Calculated properties

Within r2SCAN+U+rVV10, Cs2LiCu2Br6 in C2/m, monoclinic is found to have an abs(CQ) for Li of 0.061 MHz, a position of the highest-frequency peak in the lithium NQR spectrum of 0.031 MHz, a principal component of the electric field gradient at the copper site of 9.19 ×10²¹ V/m², an asymmetry parameter of the electric field gradient at Cu of 0.40, an abs(CQ) for Cu of 48.9 MHz and a position of the highest-frequency peak in the copper NQR spectrum of 25.1 MHz.

Within r2SCAN, Sc2ZrInO in P4/mmm, tetragonal is found to have an abs(CQ) for Zr of 4.93 MHz, a position of the highest-frequency peak in the zirconium NQR spectrum of 1.48 MHz, a principal component of the electric field gradient at the indium site of 3.63 ×10²¹ V/m², an asymmetry parameter of the electric field gradient at In of 0.00, an abs(CQ) for In of 67.8 MHz and a position of the highest-frequency peak in the indium NQR spectrum of 11.3 MHz.

Within r2SCAN+U, CaLa2CoO6 in P21/c, monoclinic is found to have an abs(CQ) for La of 58.7 MHz, a position of the highest-frequency peak in the lanthanum NQR spectrum of 12.5 MHz, a principal component of the electric field gradient at the cobalt site of 14.5 ×10²¹ V/m², an asymmetry parameter of the electric field gradient at Co of 0.22, an abs(CQ) for Co of 148 MHz and a position of the highest-frequency peak in the cobalt NQR spectrum of 31.5 MHz.

Ti6TaBi in Amm2, orthorhombic was studied in r2SCAN, where its abs(CQ) for Bi equals 80.9 MHz and its position of the highest-frequency peak in the bismuth NQR spectrum equals 12.6 MHz.

Within r2SCAN, BaSrCa2Pd in P4/mmm, tetragonal is found to have an abs(CQ) for Sr of 7.01 MHz, a position of the highest-frequency peak in the strontium NQR spectrum of 1.17 MHz, a principal component of the electric field gradient at the calcium site of -3.86 ×10²¹ V/m², an asymmetry parameter of the electric field gradient at Ca of 0.00, an abs(CQ) for Ca of 3.81 MHz and a position of the highest-frequency peak in the calcium NQR spectrum of 0.816 MHz.

Within r2SCAN, BaCrPdAs2 in I-4m2, tetragonal is found to have an abs(CQ) for Cr of 2.93 MHz, a position of the highest-frequency peak in the chromium NQR spectrum of 1.46 MHz, a principal component of the electric field gradient at the arsenic site of -6.44 ×10²¹ V/m², an asymmetry parameter of the electric field gradient at As of 0.68, an abs(CQ) for As of 48.4 MHz and a position of the highest-frequency peak in the arsenic NQR spectrum of 26.0 MHz.

Within r2SCAN, CaAl2GeO6 in C2/c, monoclinic is found to have an abs(CQ) for Al of 3.46 MHz, a position of the highest-frequency peak in the aluminum NQR spectrum of 1.01 MHz, a principal component of the electric field gradient at the germanium site of -6.28 ×10²¹ V/m², an asymmetry parameter of the electric field gradient at Ge of 0.55, an abs(CQ) for Ge of 29.8 MHz and a position of the highest-frequency peak in the germanium NQR spectrum of 4.84 MHz.

Within r2SCAN, Zr2TiAg in P4/mmm, tetragonal is found to have an abs(CQ) for Ti of 2.09 MHz, a position of the highest-frequency peak in the titanium NQR spectrum of 0.447 MHz, a principal component of the electric field gradient at the silver site of -4.21 ×10²¹ V/m² and an asymmetry parameter of the electric field gradient at Ag of 0.00.

Within r2SCAN, Ca2LaGe4 in Immm, orthorhombic is found to have an abs(CQ) for La of 33.9 MHz and a position of the highest-frequency peak in the lanthanum NQR spectrum of 7.25 MHz.

Within r2SCAN, Ag2GaBO4 in I-4, tetragonal is found to have an abs(CQ) for B of 0.0080 MHz, a position of the highest-frequency peak in the boron NQR spectrum of 0.004 MHz, a principal component of the electric field gradient at the oxygen site of 8.04 ×10²¹ V/m², an asymmetry parameter of the electric field gradient at O of 0.54, an abs(CQ) for O of 4.98 MHz and a position of the highest-frequency peak in the oxygen NQR spectrum of 1.42 MHz.

LaCuAs in P63/mmc, hexagonal was studied in r2SCAN, where its abs(CQ) for Cu equals 18.1 MHz, its position of the highest-frequency peak in the copper NQR spectrum equals 9.03 MHz, its principal component of the electric field gradient at the arsenic site equals -4.93 ×10²¹ V/m², its asymmetry parameter of the electric field gradient at As equals 0.00, its abs(CQ) for As equals 37.1 MHz and its position of the highest-frequency peak in the arsenic NQR spectrum equals 18.5 MHz.

Within r2SCAN, Ca2YBiO6 in R-3, rhombohedral is found to have an abs(CQ) for O of 5.25 MHz and a position of the highest-frequency peak in the oxygen NQR spectrum of 1.56 MHz.

HfGeSi in Cmcm was studied in r2SCAN, where its abs(CQ) for Ge equals 72.8 MHz, its position of the highest-frequency peak in the germanium NQR spectrum equals 12.0 MHz, its principal component of the electric field gradient at the silicon site equals -4.54 ×10²¹ V/m² and its asymmetry parameter of the electric field gradient at Si equals 0.04.

Within r2SCAN+U, NaCuGaF6 in C2/c, monoclinic is found to have an abs(CQ) for Cu of 159 MHz, a position of the highest-frequency peak in the copper NQR spectrum of 79.6 MHz, a principal component of the electric field gradient at the gallium site of -2.29 ×10²¹ V/m², an asymmetry parameter of the electric field gradient at Ga of 0.68, an abs(CQ) for Ga of 9.48 MHz and a position of the highest-frequency peak in the gallium NQR spectrum of 5.09 MHz.

Within r2SCAN+rVV10, RuBi4Cl2 in I4/m, tetragonal is found to have an abs(CQ) for Cl of 15.5 MHz and a position of the highest-frequency peak in the chlorine NQR spectrum of 8.85 MHz.

Within r2SCAN, Pd4Cu3In in I4/mmm, tetragonal is found to have an abs(CQ) for In of 35.7 MHz and a position of the highest-frequency peak in the indium NQR spectrum of 5.95 MHz.

Within r2SCAN, Sr2InSnO6 in P21/c, monoclinic is found to have an abs(CQ) for In of 24.8 MHz, a position of the highest-frequency peak in the indium NQR spectrum of 4.07 MHz, a principal component of the electric field gradient at the tin site of 1.31 ×10²¹ V/m² and an asymmetry parameter of the electric field gradient at Sn of 0.18.

Within r2SCAN, ScZrZn3 in Cmcm, orthorhombic is found to have an abs(CQ) for Zr of 46.0 MHz and a position of the highest-frequency peak in the zirconium NQR spectrum of 13.8 MHz.

Ga(SO4)(OH) in C2/c, monoclinic was studied in r2SCAN, where its abs(CQ) for H equals 0.279 MHz, its position of the highest-frequency peak in the hydrogen NQR spectrum equals 0.219 MHz, its principal component of the electric field gradient at the sulfur site equals 1.05 ×10²¹ V/m², its asymmetry parameter of the electric field gradient at S equals 0.96, its abs(CQ) for S equals 1.77 MHz and its position of the highest-frequency peak in the sulfur NQR spectrum equals 1.01 MHz.

Within r2SCAN, MgGaAl4 in Cmmm is found to have an abs(CQ) for Ga of 10.7 MHz and a position of the highest-frequency peak in the gallium NQR spectrum of 5.38 MHz.

Within r2SCAN+U, Co2(SO4)3 in R-3c, rhombohedral is found to have an abs(CQ) for S of 2.33 MHz and a position of the highest-frequency peak in the sulfur NQR spectrum of 1.17 MHz.

MgRu2O6 in P42/mnm, tetragonal was studied in r2SCAN, where its abs(CQ) for Ru equals 31.6 MHz and its position of the highest-frequency peak in the ruthenium NQR spectrum equals 9.00 MHz.

La2Ni2Ga in Immm was studied in r2SCAN, where its abs(CQ) for Ni equals 25.3 MHz, its position of the highest-frequency peak in the nickel NQR spectrum equals 12.7 MHz, its principal component of the electric field gradient at the gallium site equals 3.09 ×10²¹ V/m², its asymmetry parameter of the electric field gradient at Ga equals 0.87, its abs(CQ) for Ga equals 12.8 MHz and its position of the highest-frequency peak in the gallium NQR spectrum equals 7.16 MHz.

CaLaN in P4/nmm, tetragonal was studied in r2SCAN+rVV10, where its abs(CQ) for La equals 71.2 MHz, its position of the highest-frequency peak in the lanthanum NQR spectrum equals 15.2 MHz, its principal component of the electric field gradient at the nitrogen site equals 0.12 ×10²¹ V/m², its asymmetry parameter of the electric field gradient at N equals 0.00, its abs(CQ) for N equals 0.059 MHz and its position of the highest-frequency peak in the nitrogen NQR spectrum equals 0.044 MHz.